r²SCAN predicts that the SnS-type monolayer SnGeTe2 with Ge and Te in the upper half and Sn and Te in the lower half (uniform polarization reversal at fixed lattice) (remark: not checked against measurements) has a transition barrier between opposite polarization states of 144.19 meV per 4-atom cell.